r2SCAN run on AuTa₄C₃ (P6₃/mmc) finished: ⟨q_Bader⟩(Ta) = 1.77 e, ⟨q_Bader⟩(Au) = -1.05 e, ⟨q_Bader⟩(C) = -2.02 e